Calculated properties

Task: estimate the HISS result for a vacant N site near the interface between a monolayer of WSe2 and its h-BN overlayer (5.1 Å into the h-BN from interface 1, at a site bonded to 3 B) (remark: one site in one model; one charge is only metastable; includes a wider rearrangement of the stack; the same calculation in HSE06 missed its lab check).
Answer: defect level (+1/0) above the valence band edge of monolayer WSe2 1.98 eV

Q: What does DLPNO-CCSD(T)/CBS//B3LYP-D4 plus ωB97M-V/SMD solvation give for Si(SiH3)3-Br + OH⁻ (Si-Br cleavage in water, cluster model of halogen-etched Si) (1 extra explicit H2O, etchant concentration 1 mol/L, direct, adduct-free) (remark: this method missed its lab check; rough, as its top isn't a saddle; with so few waters the barrier may be far off)?
A: The ΔG‡(25 °C, largest rise from reactants or any earlier minimum) is 32.9 kJ mol⁻¹ and the log10 k (Eyring, per bond, k in s⁻¹, 25 °C, 1 M etchant) is 7.0.

Task: estimate the r²SCAN+rVV10 result for InP(110) slab, initially bare, with Cl surface coverage of 10.9 atoms per square nanometre (1.47 nm² surface cell) (remark: a rebuilt layer, which a real surface needn't reach; this method missed its lab check on level shifts).
Answer: shift of the vacuum level from the unmodified surface, relative to the potential deep in the slab 1.24 eV

Q: What does DFT (PBEsol) give for the band of the antisymmetric Si-C stretch of CH3 bonded to Si (mixed with the rock of CH3 bonded to Si; 2 modes per cell) at the reacting site after the step N-H* + SiMe3(NMe2) → N-SiMe3* + HNMe2 on aminated monoclinic HfO2(001) covered with bridging NH2 (3.8 per nm²) and bridging OH (3.8 per nm²) (cell area 1.1 nm²) (remark: the product may have lower forms)?
A: The ⟨d⟩ of the stretching bonds is 1.876 Å.

Task: estimate the hybrid DFT (HSE06) result for an O atom (bonded to 2 Si at 1.61 to 1.63 Å with an angle of 171°; 2.7 Å from the defect's centre; 1.4 Å into the amorphous SiO2 from the interface at the C face (000-1) of 4H-SiC) at a C dangling bond (backed by three Si) with added F (charge 0; 0.2 Å into the 4H-SiC from the interface at the C face (000-1) of 4H-SiC) in a stack of nitrided SiO2 on the 4H-SiC{0001} faces (remark: one small model of the interface).
Answer: IAO partial charge on O in the ground state -0.91 e

Q: What does HISS give for Co on Ga's site in beta-Ga2O3 (space group C2/m) (on the Ga site with 6 O neighbours at a mean 2.00 Å, net spin 0 μB at charge 0 and 1 μB at charge -1, in a metastable form at charge -1) (remark: the spin is unsure; a lower electronic state was found; this method missed its lab check)?
A: The acceptor level (−/0) above Ev is 3.56 eV and the acceptor level (−/0) below Ec is 1.83 eV.

Q: What does RPBE on r²SCAN geometries give for vacancy-assisted Ti migration in RhSi (space group Pnma) (Rh-substitutional, in a pair with V_Rh, axes chosen so that c > a > b) (remark: not checked against measurements; an upper bound; activation energies built on it missed their lab check)?
A: The activation energy for migration in the [010] direction is 2.74 eV, the upper bound on Em for in-plane migration in (001) is 2.77 eV, the upper limit on the migration energy for diffusion in all three dimensions is 3.00 eV and the peak energy of the highest impurity–vacancy exchange step, measured from the most strongly bound impurity–vacancy pair is 2.74 eV.

Q: What does r²SCAN-D4//ωB97X-D3(BJ) give for the gas-phase ion-pair formation e⁻ + Mg(EtCp)F → Mg(EtCp)⁺ + F⁻ + e⁻ (remark: not checked against measurements)?
A: The minimum energy thermochemically required for the reaction at 0 K is 9.15 eV.